{"compound": "α-PbO2-type TiO2 with 2 W for Ti and 1 Ti vacancy in 16 formula units", "system": "lowest arrangement found, stress-free", "method": "HSE06 on r2SCAN+rVV10 geometries", "remark": "the same calculation in r2SCAN+rVV10 missed its lab check; these methods wrongly put other TiO2 phases below rutile; the α-PbO2-type cell's phonons weren't tested", "energy relative to the rutile phase [meV per formula unit]": 22.0}
{"compound": "anatase TiO2 with 2 In for Ti and 1 W for Ti in 16 formula units", "system": "lowest arrangement found, stress-free", "method": "DFT (LDA)", "remark": "the same calculation in r2SCAN+rVV10 missed its lab check; the rutile cell can't hold a distortion that may lower it; these methods wrongly put other TiO2 phases below rutile", "energy relative to the rutile phase [meV per formula unit]": 3.0}
{"compound": "α-PbO2-type TiO2 with 4 P for Ti and 1 Ti vacancy in 12 formula units", "system": "lowest arrangement found, stress-free", "method": "r2SCAN+rVV10", "remark": "this method missed its lab check; the rutile cell is partly reconstructed; the α-PbO2-type cell is probably only metastable; the α-PbO2-type cell is partly reconstructed; these methods wrongly put other TiO2 phases below rutile; the α-PbO2-type cell's phonons weren't tested", "energy relative to the rutile phase [meV per formula unit]": 191.0}